Calculated properties

1. KAgF6 [R-3m]: HSE06 calculated widest gap near the Fermi level 3.324 eV, calculated gap between filled and empty levels 3.324 eV
2. LaAgCu, (110) thin film, about 8 Å thick (on the ordered crystal's own axes), with Sc for the outermost La: PBEsol density of states within about 0.2 eV of the Fermi level 0.808 states/eV per atom